Simulation summary

Q: What does phonons alone in r2SCAN, at 300 K give for Mg6NSc2 (No. 164) (spin-orbit: if heavy)?
A: The intrinsic (phonon-limited) resistivity ρ_e-ph at room temperature (r²SCAN plus SOC correction, if any) is 12.44 μΩ·cm and the r2SCAN electron mean free path at room temperature, including any spin-orbit correction is 15.4 nm.

Q: What does phonons alone in r2SCAN, at 300 K give for Ca2Pd3Zn (No. 166) (spin-orbit: if heavy)?
A: The intrinsic (phonon-limited) resistivity ρ_e-ph at room temperature (r²SCAN plus SOC correction, if any) is 10.18 μΩ·cm and the r2SCAN electron mean free path at room temperature, including any spin-orbit correction is 19.2 nm.

Q: What does phonons alone in r2SCAN, at 300 K give for BaB3C12N3H (No. 174) (spin-orbit: if heavy)?
A: The intrinsic (phonon-limited) resistivity ρ_e-ph at room temperature (r²SCAN plus SOC correction, if any) is 11.08 μΩ·cm and the r2SCAN electron mean free path at room temperature, including any spin-orbit correction is 30.2 nm.

Q: What does the Boltzmann equation for a metal (on r2SCAN's electron-phonon coupling, with PBEsol's spin-orbit correction) give for PdPtAl4 (P4/mmm) (spin-orbit: if heavy)?
A: The intrinsic (phonon-limited) resistivity ρ_e-ph at room temperature (r²SCAN plus SOC correction, if any) is 8.58 μΩ·cm, the ρ_ph(300 K) along the best-conducting direction (r2SCAN, SOC-corrected where applicable) is 8.18 μΩ·cm, the ratio of worst-direction to best-direction resistivity in r2SCAN, after any SOC correction is 1.16, the r2SCAN electron mean free path at room temperature, including any spin-orbit correction is 11.2 nm, the Drude momentum relaxation time of electrons at room temperature in r2SCAN, with any spin-orbit coupling correction included is 10.3 fs and the r2SCAN resistivity of a square wire of width 8 nm at room temperature, including any spin-orbit correction is 18.3 μΩ·cm.

Q: What does phonons alone in r2SCAN, at 300 K give for B10Nb2Y2Zr (No. 183) (spin-orbit: if heavy)?
A: The intrinsic (phonon-limited) resistivity ρ_e-ph at room temperature (r²SCAN plus SOC correction, if any) is 11.52 μΩ·cm and the r2SCAN electron mean free path at room temperature, including any spin-orbit correction is 23.3 nm.

Task: estimate the the Boltzmann equation for a metal (on r2SCAN's electron-phonon coupling, with PBEsol's spin-orbit correction) result for CsIr2As2 (I4/mmm) (spin-orbit: if heavy).
Answer: intrinsic (phonon-limited) resistivity ρ_e-ph at room temperature (r²SCAN plus SOC correction, if any) 30.13 μΩ·cm, ρ_el-ph (T = 300 K, lowest-resistivity direction) 21.65 μΩ·cm, electrical resistivity anisotropy ratio (max/min) 6.42, r2SCAN electron mean free path at room temperature, including any spin-orbit correction 10.0 nm, Drude momentum relaxation time of electrons at room temperature in r2SCAN, with any spin-orbit coupling correction included 15.6 fs and r2SCAN resistivity of a square wire of width 8 nm at room temperature, including any spin-orbit correction 44.2 μΩ·cm

Q: What does the Boltzmann equation for a metal (on r2SCAN's electron-phonon coupling, with PBEsol's spin-orbit correction) give for β-Si2Th (spin-orbit: if heavy)?
A: The intrinsic (phonon-limited) resistivity ρ_e-ph at room temperature (r²SCAN plus SOC correction, if any) is 15.84 μΩ·cm, the ρ_el-ph (T = 300 K, lowest-resistivity direction) is 13.49 μΩ·cm, the electrical resistivity anisotropy ratio (max/min) is 1.80, the r2SCAN electron mean free path at room temperature, including any spin-orbit correction is 9.0 nm, the Drude momentum relaxation time of electrons at room temperature in r2SCAN, with any spin-orbit coupling correction included is 10.6 fs and the r2SCAN resistivity of a square wire of width 8 nm at room temperature, including any spin-orbit correction is 25.6 μΩ·cm.

Q: What does phonons alone in r2SCAN, at 300 K give for In11Nb2S4 (No. 164) (spin-orbit: if heavy)?
A: The intrinsic (phonon-limited) resistivity ρ_e-ph at room temperature (r²SCAN plus SOC correction, if any) is 40.37 μΩ·cm and the r2SCAN electron mean free path at room temperature, including any spin-orbit correction is 4.2 nm.

Task: estimate the phonons alone in r2SCAN, at 300 K result for Sc4SeSi3 (No. 63) (spin-orbit: if heavy).
Answer: intrinsic (phonon-limited) resistivity ρ_e-ph at room temperature (r²SCAN plus SOC correction, if any) 32.32 μΩ·cm and r2SCAN electron mean free path at room temperature, including any spin-orbit correction 6.3 nm

Q: What does phonons alone in r2SCAN, at 300 K give for AsSSc2 (No. 166) (spin-orbit: if heavy)?
A: The intrinsic (phonon-limited) resistivity ρ_e-ph at room temperature (r²SCAN plus SOC correction, if any) is 18.29 μΩ·cm and the r2SCAN electron mean free path at room temperature, including any spin-orbit correction is 8.0 nm.

Task: estimate the the Boltzmann equation for a metal (on r2SCAN's electron-phonon coupling, with PBEsol's spin-orbit correction) result for ReTa3 (No. 123) (spin-orbit: if heavy).
Answer: intrinsic (phonon-limited) resistivity ρ_e-ph at room temperature (r²SCAN plus SOC correction, if any) 8.24 μΩ·cm, ρ_ph(300 K) along the best-conducting direction (r2SCAN, SOC-corrected where applicable) 7.63 μΩ·cm, ratio of worst-direction to best-direction resistivity in r2SCAN, after any SOC correction 1.28, r2SCAN electron mean free path at room temperature, including any spin-orbit correction 10.8 nm, Drude momentum relaxation time of electrons at room temperature in r2SCAN, with any spin-orbit coupling correction included 13.5 fs and r2SCAN resistivity of a square wire of width 8 nm at room temperature, including any spin-orbit correction 18.0 μΩ·cm

Q: What does phonons alone in r2SCAN, at 300 K give for BaCuZn12 (No. 226) (spin-orbit: if heavy)?
A: The intrinsic (phonon-limited) resistivity ρ_e-ph at room temperature (r²SCAN plus SOC correction, if any) is 24.29 μΩ·cm and the r2SCAN electron mean free path at room temperature, including any spin-orbit correction is 11.5 nm.

Q: What does phonons alone in r2SCAN, at 300 K give for CrB-type CaSi (spin-orbit: if heavy)?
A: The intrinsic (phonon-limited) resistivity ρ_e-ph at room temperature (r²SCAN plus SOC correction, if any) is 36.95 μΩ·cm and the r2SCAN electron mean free path at room temperature, including any spin-orbit correction is 9.4 nm.

Task: estimate the phonons alone in r2SCAN, at 300 K result for Al3Cu4Ga6Ni2 (No. 123) (spin-orbit: if heavy).
Answer: intrinsic (phonon-limited) resistivity ρ_e-ph at room temperature (r²SCAN plus SOC correction, if any) 11.81 μΩ·cm and r2SCAN electron mean free path at room temperature, including any spin-orbit correction 10.5 nm

Task: estimate the the Boltzmann equation for a metal (on r2SCAN's electron-phonon coupling, with PBEsol's spin-orbit correction) result for Ag2Au3Pd3 (No. 119) (spin-orbit: if heavy).
Answer: intrinsic (phonon-limited) resistivity ρ_e-ph at room temperature (r²SCAN plus SOC correction, if any) 3.45 μΩ·cm, ρ_ph(300 K) along the best-conducting direction (r2SCAN, SOC-corrected where applicable) 3.05 μΩ·cm, ratio of worst-direction to best-direction resistivity in r2SCAN, after any SOC correction 1.53, r2SCAN electron mean free path at room temperature, including any spin-orbit correction 53.0 nm, Drude scattering time τ at room temperature 60.1 fs and r2SCAN resistivity of a square wire of width 8 nm at room temperature, including any spin-orbit correction 27.2 μΩ·cm

Task: estimate the the Boltzmann equation for a metal (on r2SCAN's electron-phonon coupling, with PBEsol's spin-orbit correction) result for ordered Hf0.5Zr0.5Os (No. 123) (spin-orbit: if heavy).
Answer: intrinsic (phonon-limited) resistivity ρ_e-ph at room temperature (r²SCAN plus SOC correction, if any) 4.90 μΩ·cm, ρ_ph(300 K) along the best-conducting direction (r2SCAN, SOC-corrected where applicable) 4.76 μΩ·cm, ratio of worst-direction to best-direction resistivity in r2SCAN, after any SOC correction 1.04, r2SCAN electron mean free path at room temperature, including any spin-orbit correction 61.8 nm, Drude scattering time τ at room temperature 60.3 fs and r2SCAN resistivity of a square wire of width 8 nm at room temperature, including any spin-orbit correction 34.4 μΩ·cm